compound, space group, theory, result, lab value
LiCa2C3H, P4/mbm, r²SCAN shifted to the HSE06 gap, refractive index at 589 nm (across c) 2.99; refractive index at 589 nm (along c) 2.49, -
potassium sodium uranium bromide (KNa2UBr6), R3, r²SCAN+U shifted to the HSE06 gap, refractive index at 589 nm (across c) 1.78; refractive index at 589 nm (along c) 1.77, -
thallium scandium uranium telluride (Tl3Sc2UTe6), C2/m, r²SCAN+rVV10 shifted to the HSE06 gap, refractive index at 589 nm (at 8° from a) 3.64; refractive index at 589 nm (at 5° from b) 3.65; refractive index at 589 nm (nearly perpendicular to the ab plane) 4.00, -
Br8Ge3Li2, C2/m, r²SCAN+rVV10 shifted to the HSE06 gap, refractive index at 589 nm (at 47° from c) 2.41; refractive index at 589 nm (along b) 2.42; refractive index at 589 nm (at 27° from a) 2.42, -
K2In2RuO6, C2/m, r²SCAN shifted to the HSE06 gap, refractive index at 589 nm (at 32° from a) 4.39; refractive index at 589 nm (perpendicular to the ab plane) 1.86; refractive index at 589 nm (at 32° from b) 3.43, -
K7(P6O18)(NO3)·H2O, P1, r²SCAN shifted to the HSE06 gap, refractive index at 589 nm (at 51° from b) 1.49; refractive index at 589 nm (at 47° from c) 1.54; refractive index at 589 nm (at 22° from a) 1.54, -
Ru4H3BC12O12, Cm, r²SCAN+rVV10 shifted to the HSE06 gap, refractive index at 589 nm (along b) 2.07; refractive index at 589 nm (along c) 2.08; refractive index at 589 nm (perpendicular to the bc plane) 2.30, -
Bi2Ge3O9, P63/m, r²SCAN shifted to the HSE06 gap, refractive index at 589 nm (across c) 1.95; refractive index at 589 nm (along c) 1.92, -
C15H11Br2N3Zn, C2/c, r²SCAN+rVV10 shifted to the HSE06 gap, refractive index at 589 nm (at 56° from c) 1.65; refractive index at 589 nm (along b) 2.09; refractive index at 589 nm (at 18° from a) 2.15, -
MnTe, Pnma, r²SCAN+rVV10 shifted to the HSE06 gap, refractive index at 589 nm (along a) 2.88; refractive index at 589 nm (along b) 2.85; refractive index at 589 nm (along c) 2.78, "MnTe (P63/mmc): refractive index 3.24 (in the basal plane, measured between 8 and 14 um, light propagating along c), refractive index 3.26 (at 589 nm)"
Br2Cl2Fr2Pb, I4/mmm, r²SCAN shifted to the HSE06 gap + SOC, refractive index at 589 nm (across c) 2.05; refractive index at 589 nm (along c) 1.99, -
Pb3Pa2Se8, C2/m, r²SCAN+rVV10 shifted to the HSE06 gap, refractive index at 589 nm (nearly perpendicular to the ab plane) 2.96; refractive index at 589 nm (along b) 3.44; refractive index at 589 nm (at 6° from a) 3.88, -
K3STaTe3, R3m, r²SCAN+rVV10 shifted to the HSE06 gap, refractive index at 589 nm (across c) 2.89; refractive index at 589 nm (along c) 2.40, -
orthorhombic silicon disulfide, -, r²SCAN+rVV10 shifted to the HSE06 gap, refractive index at 589 nm (along a) 2.06; refractive index at 589 nm (along b) 2.06; refractive index at 589 nm (along c) 2.27, -
yttrium oxyselenide, P6_3/mmc, r²SCAN shifted to the HSE06 gap, refractive index at 589 nm (across c) 2.30; refractive index at 589 nm (along c) 2.34, -
calcium lead mercury oxide (CaPbHgO4), P2/m, r²SCAN shifted to the HSE06 gap, refractive index at 589 nm (along b) 2.51; refractive index at 589 nm (at 29° from a) 2.51; refractive index at 589 nm (at 29° from c) 2.68, -
CrO3Si, C2/c, r²SCAN+U shifted to the HSE06 gap, refractive index at 589 nm (at 16° from a) 1.74; refractive index at 589 nm (along b) 1.75; refractive index at 589 nm (at 38° from c) 1.79, -
FrH2N, P2_1/m, r²SCAN shifted to the HSE06 gap, refractive index at 589 nm (along b) 1.70; refractive index at 589 nm (at 38° from c) 1.74; refractive index at 589 nm (at 26° from a) 1.82, -
Ca3OSe2, C2/c, r²SCAN shifted to the HSE06 gap, refractive index at 589 nm (along b) 2.21; refractive index at 589 nm (at 29° from a) 2.24; refractive index at 589 nm (at 33° from c) 2.25, -
lithium protactinium selenide (Li2PaSe3), Immm, r²SCAN shifted to the HSE06 gap, refractive index at 589 nm (along a) 2.62; refractive index at 589 nm (along b) 2.63; refractive index at 589 nm (along c) 2.48, -
cesium cerium molybdenum oxide (CsCeMo2O8), P-3m1, r²SCAN+U shifted to the HSE06 gap, refractive index at 589 nm (across c) 1.74; refractive index at 589 nm (along c) 1.78, -
rubidium thallium neptunium oxide (Rb2TlNpO6), I4/mmm, r²SCAN shifted to the HSE06 gap + SOC, refractive index at 589 nm (across c) 2.11; refractive index at 589 nm (along c) 2.19, -
Lu2PoS2, Immm, r²SCAN shifted to the HSE06 gap + SOC, refractive index at 589 nm (along a) 3.71; refractive index at 589 nm (along b) 2.71; refractive index at 589 nm (along c) 3.35, -
silver copper chloride (AgCu5Cl12), P-1, r²SCAN+rVV10 shifted to the HSE06 gap, refractive index at 589 nm (at 18° from a) 2.08; refractive index at 589 nm (at 37° from b) 2.19; refractive index at 589 nm (at 42° from c) 2.79, -